Computed values

(2×1)-reconstructed Ge(100) surface with each dimer atom capped by a single H, etch step (*Ge)GeCl3 → *GeCl + GeCl2(g) (GeCl2 leaving; once the site has reacted with 2 HCl), simulation cell of 1.28 nm² / r2SCAN+rVV10 (remark: may include the relief of strain in an etched pit) / post-reaction outward dipole of the simulation cell minus that of the pre-reaction surface (any gas-phase product excluded): 0.25 e Å
OH/H-terminated Si(100)-(2×1), one OH and one H per dimer, with the OH groups all on one side of the row, etch step (*Si)2(*SiH)Si(OH) + HF(g) + HF(g) → (*Si)2SiF(OH) + *SiH2 + HF(g) (HF breaking the Si-Si dimer bond, with a second HF as the proton's relay), surface area of 1.18 nm² per cell / transition-state theory on r2SCAN+rVV10 (remark: this method missed its lab check on barriers; a higher saddle may lie on the way; the surface is metastable, as it has a lower form) / log10 of the rate constant (s⁻¹) from the adsorbed state at 25 °C: -16.5 / log10 of the rate constant (s⁻¹) from the adsorbed state at 250 °C: -3.5 / log10 of the rate constant (s⁻¹) from the adsorbed state at 600 °C: 3.4